[hybrid DFT (HSE06)] KAgTiF6 [P312]: V/N = 18.0 Å^3/atom
[DFT (PBEsol)] ScZnAlO₄ [R3m, No. 160], -1.2% uniaxial strain along [0001]: V/N = 10.7 Å^3/atom
[r2SCAN+rVV10] TiAuAl [P6̄m2, No. 187]: V/N = 16.4 Å^3/atom
[MS0] Cd3Hg2S5 [R3m], -1% uniaxial strain along [0001]: V/N = 25.7 Å^3/atom